{"formula": "orthorhombic TaFeRuIr", "sg": "Pmmm, #47", "xc": "r²SCAN", "ΔHf [eV/atom]": -0.4}
{"formula": "Li3LaSb2", "sg": "P-3m1", "xc": "r²SCAN", "ΔHf [eV/atom]": -1.0}
{"formula": "rhombohedral Tl6UO6", "sg": "R-3, #148", "xc": "r²SCAN", "ΔHf [eV/atom]": -1.6}
{"formula": "Ba2MgGa3Sn4", "sg": "P-4m2", "xc": "r²SCAN", "ΔHf [eV/atom]": -0.4}
{"formula": "Mg9Si5", "sg": "R-3", "xc": "r²SCAN", "ΔHf [eV/atom]": -0.1}
{"formula": "orthorhombic SrAu2Si", "sg": "Cmcm, #63", "xc": "r²SCAN", "ΔHf [eV/atom]": -0.5}
{"formula": "TaFe2Ni", "sg": "P4/mmm", "xc": "r²SCAN", "ΔHf [eV/atom]": 0.0}
{"formula": "orthorhombic La3Pt2Sn3", "sg": "Cmcm, #63", "xc": "r²SCAN", "ΔHf [eV/atom]": -1.1}
{"formula": "Fe13Si2", "sg": "C2/m", "xc": "r²SCAN", "ΔHf [eV/atom]": -0.1}
{"formula": "hexagonal TmMnGe", "sg": "P-62m, #189", "xc": "r²SCAN", "ΔHf [eV/atom]": -0.7}
{"formula": "tetragonal NaReNiP2", "sg": "I-4m2, #119", "xc": "r²SCAN", "ΔHf [eV/atom]": -0.5}
{"formula": "BaPt2Ga2", "sg": "P4/nmm", "xc": "r²SCAN", "ΔHf [eV/atom]": -0.9}
{"formula": "monoclinic GdCrBr6", "sg": "C2, #5", "xc": "r2SCAN+U+rVV10", "ΔHf [eV/atom]": -1.5}
{"formula": "monoclinic Pa2O5", "sg": "C2/c, #15", "xc": "r²SCAN", "ΔHf [eV/atom]": -3.8}
{"formula": "triclinic C15H20Cl2N2Ru", "sg": "P-1, #2", "xc": "r2SCAN+rVV10", "ΔHf [eV/atom]": -0.1}
{"formula": "monoclinic Ge14Si17P", "sg": "Pm, #6", "xc": "r²SCAN", "ΔHf [eV/atom]": 0.0}
{"formula": "trigonal Rb3LiMn2Cl8", "sg": "P-3m1, #164", "xc": "r2SCAN+U+rVV10", "ΔHf [eV/atom]": -1.9}
{"formula": "monoclinic Sr3Ag2Sn7", "sg": "P2/m, #10", "xc": "r²SCAN", "ΔHf [eV/atom]": -0.4}
{"formula": "tetragonal La2CoCu3As4", "sg": "P-4m2, #115", "xc": "r²SCAN", "ΔHf [eV/atom]": -0.7}
{"formula": "BaSr2Au4", "sg": "I-42d", "xc": "r²SCAN", "ΔHf [eV/atom]": -0.8}
{"formula": "orthorhombic TiRuSn", "sg": "Pnma, #62", "xc": "r²SCAN", "ΔHf [eV/atom]": -0.4}
{"formula": "orthorhombic LaAuSi", "sg": "Immm, #71", "xc": "r²SCAN", "ΔHf [eV/atom]": -0.9}
{"formula": "ZnNi3(P2O7)2", "sg": "P21/c", "xc": "r2SCAN+U", "ΔHf [eV/atom]": -2.1}
{"formula": "cubic MgGa12", "sg": "Im-3, #204", "xc": "r²SCAN", "ΔHf [eV/atom]": 0.1}
{"formula": "orthorhombic Ba3CuSi2", "sg": "Pnma, #62", "xc": "r²SCAN", "ΔHf [eV/atom]": -0.3}
{"formula": "RbLaIn2Br6", "sg": "R3", "xc": "r2SCAN+rVV10", "ΔHf [eV/atom]": -1.5}
{"formula": "hexagonal Ti6CoSn2", "sg": "P-62m, #189", "xc": "r²SCAN", "ΔHf [eV/atom]": -0.3}
{"formula": "LiInPaSe3", "sg": "P21/m", "xc": "r2SCAN+rVV10", "ΔHf [eV/atom]": -1.2}
{"formula": "monoclinic Ni5V2O8(OH)4", "sg": "C2/m, #12", "xc": "r2SCAN+U", "ΔHf [eV/atom]": -1.6}
{"formula": "La8RuIr2Pt", "sg": "P2/m", "xc": "r²SCAN", "ΔHf [eV/atom]": -0.6}
{"formula": "C2H3CuN4", "sg": "P21/c", "xc": "r2SCAN+rVV10", "ΔHf [eV/atom]": 0.0}
{"formula": "rhombohedral InNbF6", "sg": "R-3m, #166", "xc": "r²SCAN", "ΔHf [eV/atom]": -3.0}